When solid Re(C5HMe4)O3 (C5HMe4 has SMILES Cc1c(C)c(C)[cH-]c1C) (molecular crystal, space group P21/c) is calculated with rev-vdW-DF2 (remark: this method missed its lab check on differences between like compounds; probably too high, as the crystal has no thermal expansion or disorder), the sublimation entropy at 298 K and 1 bar is 220 J/(mol K).

When solid Cr(C5H5)(allyl)(CO)2 (P21/c molecular crystal, primitive cell of 8 formula units, disorder represented by an ordered model) is calculated with rev-vdW-DF2 (remark: this method missed its lab check on differences between like compounds; probably too high, as the crystal has no thermal expansion or disorder), the sublimation entropy at 298 K and 1 bar is 196 J/(mol K).

When solid C4H14B2Cl6N2Si2 (SMILES C[Si](C)(Cl)[NH+]1[B-](Cl)(Cl)[NH+]([Si](C)(C)Cl)[B-]1(Cl)Cl) (molecular lattice, primitive orthorhombic, sp. gr. Pbca, Z = 4) is calculated with rev-vdW-DF2 (remark: this method missed its lab check on differences between like compounds; probably too high, as the crystal has no thermal expansion or disorder), the sublimation entropy at 298 K and 1 bar is 229 J/(mol K).

We ran rev-vdW-DF2 on solid Fe(C7H4F6P)2 (molecular crystal, space group C2/c, 2 formula units per primitive cell) (remark: this method missed its lab check on differences between like compounds; probably too high, as the crystal has no thermal expansion or disorder) and found that its sublimation entropy at 298 K and 1 bar is 239 J/(mol K).

When solid Pd(C11H5F6N2)(acac) (C11H5F6N2 has SMILES FC(F)(F)c1cc(C(F)(F)F)c(-c2ccccn2)[n-]1) (molecular solid, P-1, 2 f.u. per primitive cell) is calculated with rev-vdW-DF2 (remark: this method missed its lab check on differences between like compounds; probably too high, as the crystal has no thermal expansion or disorder), the sublimation entropy at 298 K and 1 bar is 247 J/(mol K).

When the sublimation 1/2 In2(C4H11OSi)2(CH2SiMe3)4(s) → InC12H33OSi3(g) (C4H11OSi has SMILES C[Si](C)(C)C[O-], CH2SiMe3 has SMILES C[Si](C)(C)[CH2-]) (hypothetical molecular crystal isostructural with its gallium counterpart, space group P-1, 2 formula units per primitive cell) is calculated with rev-vdW-DF2 (remark: this method missed its lab check on differences between like compounds; probably too high, as the crystal has no thermal expansion or disorder; a very soft mode may overstate the entropy and pressure), the sublimation entropy at 298 K and 1 bar is 275 J/(mol K).

We ran rev-vdW-DF2 on solid Ti(C4H12AsClN2)(NMe2)Cl3 (C4H12AsClN2 has SMILES CN(C)[As](Cl)N(C)C) (molecular crystal, space group P21/c, 4 formula units per primitive cell) (remark: this method missed its lab check on differences between like compounds; probably too high, as the crystal has no thermal expansion or disorder) and found that its sublimation entropy at 298 K and 1 bar is 223 J/(mol K).

When the sublimation 1/2 Ti2(iPr-amd)2Cl6(s) → TiC8Cl3H17N2(g) (molecular solid, P21/c, 2 f.u. per primitive cell) is calculated with rev-vdW-DF2 (remark: this method missed its lab check on differences between like compounds; probably too high, as the crystal has no thermal expansion or disorder), the sublimation entropy at 298 K and 1 bar is 243 J/(mol K).